First-principles data

With B3LYP-D4/C-PCM with no outer waters, we obtain for [Cu(H₂PO₄)₂(H₂O)₄] in aqueous solution (octahedral, doublet, ligand bound by 2 phosphoryl O, protonated at phosphoryl O ×4; ligand, in any protonation state: phosphate) a largest harmonic vibrational wave number ν̃ of 3840 cm⁻¹. Calculations on aqueous C2H3N4⁻ (singlet; ligand, in any protonation state: 3-amino-1,2,4-triazole) with B3LYP-D4/C-PCM with no outer waters yield a largest harmonic vibrational wave number ν̃ of 3628 cm⁻¹. Calculations on aqueous [ZnCl(H2O)5]⁺ (octahedral, singlet) with B3LYP-D4/C-PCM with no outer waters yield a largest harmonic vibrational wave number ν̃ of 3830 cm⁻¹. With B3LYP-D4/C-PCM with no outer waters, we obtain for [ZrF₃(OH)₂(H₂O)]⁻ in aqueous solution (geometry: octahedral, multiplicity: 1) a largest harmonic vibrational wave number ν̃ of 3846 cm⁻¹. With B3LYP-D4/C-PCM with no outer waters, we obtain for the C₇H₅O₂ monoanion in an aqueous medium (singlet; ligand, in any protonation state: benzoate) a largest harmonic vibrational wave number ν̃ of 3209 cm⁻¹. With B3LYP-D4/C-PCM with no outer waters, we obtain for aqueous [VO2(C2H4O2)(H2O)3]⁺ (distorted octahedral, singlet, ligand bound by 1 carboxyl O, protonated at carboxyl O; ligand, in any protonation state: acetate) a largest harmonic vibrational wave number ν̃ of 3826 cm⁻¹. Calculations on the [Cr(C₂H₇NO)(H₂O)₅]3+ cation in aqueous media (octahedral, quartet, ligand bound by 1 alcohol O, protonated at amine N; ligand, in any protonation state: ethanolamine) with B3LYP-D4/C-PCM with no outer waters yield a largest harmonic vibrational wave number ν̃ of 3803 cm⁻¹. With B3LYP-D4/C-PCM with no outer waters, we obtain for the aqueous species Si(C₂H₄NO₂)₂(OH)₄²⁻ (octahedral, singlet, ligand bound by 2 amine N; ligand, in any protonation state: glycinate) a largest harmonic vibrational wave number ν̃ of 3839 cm⁻¹. With B3LYP-D4/C-PCM with no outer waters, we obtain for aqueous CH6N⁺ (singlet; ligand, in any protonation state: methylamine) a largest harmonic vibrational wave number ν̃ of 3497 cm⁻¹. Calculations on aqueous-phase [Cr(NH₃)₄(OH)(H₂O)]2+ (geometry: octahedral, multiplicity: 4) with B3LYP-D4/C-PCM with no outer waters yield a largest harmonic vibrational wave number ν̃ of 3805 cm⁻¹. With B3LYP-D4/C-PCM with no outer waters, we obtain for [Ni(C₈H₄O₄)(H₂O)₅] in aqueous solution (octahedral, triplet, ligand bound by 1 carboxyl O; ligand, in any protonation state: phthalate) a largest harmonic vibrational wave number ν̃ of 3826 cm⁻¹. With B3LYP-D4/C-PCM with no outer waters, we obtain for aqueous [Ge(C2O4)(OH)3(H2O)]⁻ (distorted octahedral, singlet, ligand bound by 2 carboxyl O; ligand, in any protonation state: oxalate) a largest harmonic vibrational wave number ν̃ of 3822 cm⁻¹. With B3LYP-D4/C-PCM with no outer waters, we obtain for the [Mg(C₂H₃O₂)(H₂O)₅]⁺ cation in water (octahedral, singlet, ligand bound by 1 carboxyl O; ligand, in any protonation state: acetate) a largest harmonic vibrational wave number ν̃ of 3842 cm⁻¹. Calculations on [MoF₂(OH)₃(H₂O)]⁻ in aqueous solution (distorted octahedral, triplet) with B3LYP-D4/C-PCM with no outer waters yield a largest harmonic vibrational wave number ν̃ of 3830 cm⁻¹. Calculations on [Cu(CH₃S)(H₂O)₂] in aqueous solution (distorted T-shaped, singlet, ligand bound by 1 thiol S; ligand, in any protonation state: methanethiolate) with B3LYP-D4/C-PCM with no outer waters yield a largest harmonic vibrational wave number ν̃ of 3841 cm⁻¹. Calculations on aqueous [Cu(C6H4NO2)(H2O)] (distorted T-shaped, singlet, ligand bound by 1 carboxyl O and 1 ring N; ligand, in any protonation state: picolinate) with B3LYP-D4/C-PCM with no outer waters (remark: a structure keeps a stray imaginary mode) yield a largest harmonic vibrational wave number ν̃ of 3814 cm⁻¹. With B3LYP-D4/C-PCM with no outer waters, we obtain for the [Ti(H₂O)₆]3+ cation in aqueous media (octahedral, S = 1/2) a largest harmonic vibrational wave number ν̃ of 3806 cm⁻¹. With B3LYP-D4/C-PCM with no outer waters, we obtain for [MoO₂(C₂O₄)(OH)(H₂O)]⁻ in aqueous solution (distorted octahedral, singlet, ligand bound by 2 carboxyl O; ligand, in any protonation state: oxalate) a largest harmonic vibrational wave number ν̃ of 3833 cm⁻¹. Calculations on the [Hf(OH)(H₂O)₇]3+ cation in aqueous media (dodecahedral, S = 0) with B3LYP-D4/C-PCM with no outer waters yield a largest harmonic vibrational wave number ν̃ of 3821 cm⁻¹. Calculations on aqueous-phase [Ga(C₆H₄NO₂)(H₂O)₄]2+ (octahedral, singlet, ligand bound by 1 carboxyl O and 1 ring N; ligand, in any protonation state: picolinate) with B3LYP-D4/C-PCM with no outer waters yield a largest harmonic vibrational wave number ν̃ of 3793 cm⁻¹. Calculations on [HfCl₄(H₂O)₂] in aqueous solution (geometry: octahedral, multiplicity: 1) with B3LYP-D4/C-PCM with no outer waters yield a largest harmonic vibrational wave number ν̃ of 3800 cm⁻¹. Calculations on the [Co(C₂H₄NO₂)(H₂O)₄]⁺ cation in water (octahedral, quartet, ligand bound by 1 amine N and 1 carboxyl O; ligand, in any protonation state: glycinate) with B3LYP-D4/C-PCM with no outer waters yield a largest harmonic vibrational wave number ν̃ of 3830 cm⁻¹. With B3LYP-D4/C-PCM with no outer waters, we obtain for aqueous [Cu(C6H4N3)(H2O)] (linear, singlet, ligand bound by 1 ring N; ligand, in any protonation state: benzotriazole) a largest harmonic vibrational wave number ν̃ of 3798 cm⁻¹. Calculations on [PdCl(OH)(H₂O)₂] in aqueous solution (singlet square-planar complex) with B3LYP-D4/C-PCM with no outer waters yield a largest harmonic vibrational wave number ν̃ of 3796 cm⁻¹.